CsHoCdTe₃ (space group Cmcm), (041)-oriented surface by r2SCAN+rVV10 => surface energy 0.41 J m⁻²
Ba₂La₂MgZr₃O₁₂ (space group P1), (010)-oriented surface by r²SCAN => surface energy 1.28 J m⁻²
B3 BeTe by r²SCAN => piezoelectric d coefficient for hydrostatic loading 0.0 pC/N, maximum shear piezoelectric coefficient 4.8 pC/N, maximum thickness-shear mode (TSM) coupling k² 1.6 %, clamped-film sensing figure of merit 3.46 GV/m
ZrNbTc (space group P4/nmm), spin-orbit: if heavy by r²SCAN => electrical resistivity due to phonon scattering at 300 K in the direction of highest conductivity (r²SCAN plus any spin-orbit coupling correction) 20.38 uOhm cm, maximum-to-minimum directional resistivity ratio from r2SCAN with any spin-orbit coupling correction 1.85, r2SCAN Ziman electron-phonon resistivity at 77 K, SOC-corrected where applicable 3.76 uOhm cm, (1/ρ)(dρ/dT) of the phonon-limited resistivity at 300 K in r2SCAN with any SOC correction 0.361 % per K, electron Drude lifetime τD at T = 300 K from r2SCAN, with spin–orbit correction if any 8.4 fs, intraband plasma energy at the r2SCAN level 4.92 eV
beta-Ti₃Au by r²SCAN => shear modulus 77 GPa, Young modulus 195 GPa
Ti₃TcRh₂ (space group P3̄m1) by r²SCAN => cell volume per atom 14.6 Å³/atom
KNaSmTaO₅ (space group P4/nmm) by r²SCAN => cell volume per atom 14.8 Å³/atom
YMg₃₀NiO₃₂ (space group P4/mmm) by Boltzmann equation in r2SCAN+U (remark: without scattering by spins) => ratio of maximum to minimum directional lattice thermal conductivity at 300 K from the Boltzmann transport equation with r2SCAN+U 1.09, lowest directional κL at 300 K (r²SCAN+U) 15.2 W/mK, average lattice thermal conductivity at 300 K from the Boltzmann transport equation with r2SCAN+U 15.70 W/mK